DFT-PBEsol predicts that a (001) film of Pd (about 10 Å thick, with cobalt in place of the outermost palladium) has an average nearest-neighbor distance ⟨dNN⟩ of 2.556 Å, a thickness d from the bottommost to the topmost atom of 7.197 Å and a first-neighbor distance from a substitutional site to the film's host atoms of 2.510 Å.
PBE+D3(BJ) gives a sheet of BaZrTe6 (Amm2) (1 monolayer) an average nearest-neighbor distance ⟨dNN⟩ of 3.094 Å, a thickness d from the bottommost to the topmost atom of 9.522 Å and an a-axis lattice constant of 4.335 Å.
r2SCAN+D3(BJ) predicts that a sheet of WMoReS6 (Cm) (thickness of 2 layers) has an average nearest-neighbor distance ⟨dNN⟩ of 2.383 Å, a thickness d from the bottommost to the topmost atom of 9.279 Å and a mean interlayer spacing ⟨d⟩ of 6.136 Å.
DFT-PBE predicts that cubic BaF2 (111) (3.6 Å thick layer) has an average nearest-neighbor distance ⟨dNN⟩ of 2.701 Å, a distance between the top and bottom atomic planes of the slab of 1.727 Å and a minimum atomic pair distance r_min of 2.701 Å.
DFT-PBE predicts that Li3Zn2SbO6 (010) (C2/m) (9.2 Å thick layer) has an average nearest-neighbor distance ⟨dNN⟩ of 2.017 Å, a distance between the top and bottom atomic planes of the slab of 7.392 Å and a minimum atomic pair distance r_min of 1.931 Å.
DFT-PBEsol predicts that the (111) surface of Cu2O (Pn-3m) (9.8 Å film) has an average nearest-neighbor distance ⟨dNN⟩ of 1.829 Å, a distance between the top and bottom atomic planes of the slab of 8.689 Å and a minimum atomic pair distance r_min of 1.806 Å.
DFT-PBE gives the (100) surface of SnSi4CGe4 (Imm2) (3.8 Å film) an average nearest-neighbor distance ⟨dNN⟩ of 2.266 Å, a distance between the top and bottom atomic planes of the slab of 3.399 Å and a minimum atomic pair distance r_min of 1.804 Å.
PBE+D3(BJ) gives a sheet of W4As3Te2I3 (Pm) (1 monolayer) an average nearest-neighbor distance ⟨dNN⟩ of 2.637 Å, a thickness d from the bottommost to the topmost atom of 10.36 Å, an a-axis lattice constant of 3.441 Å and a lattice parameter b of 6.033 Å.
DFT (r2SCAN) gives GeC5Si2 (010) (Cm) (6.0 Å thick layer) an average nearest-neighbor distance ⟨dNN⟩ of 1.628 Å, a distance between the top and bottom atomic planes of the slab of 5.189 Å and a minimum atomic pair distance r_min of 1.378 Å.
DFT (r2SCAN) predicts that RuNiGeSi (010) (Pmn21) (5.5 Å thick layer) has an average nearest-neighbor distance ⟨dNN⟩ of 2.361 Å, a distance between the top and bottom atomic planes of the slab of 4.678 Å and a minimum atomic pair distance r_min of 2.350 Å.
DFT-PBEsol predicts that Pt2GeSi (100) (Pmn21) (5.4 Å thick layer) has an average nearest-neighbor distance ⟨dNN⟩ of 2.411 Å, a distance between the top and bottom atomic planes of the slab of 3.790 Å and a minimum atomic pair distance r_min of 2.369 Å.
DFT-PBEsol predicts that the (0001) surface of beta-Ge3N4 (P63/m) (4.6 Å film) has an average nearest-neighbor distance ⟨dNN⟩ of 1.804 Å, a distance between the top and bottom atomic planes of the slab of 3.892 Å and a minimum atomic pair distance r_min of 1.750 Å.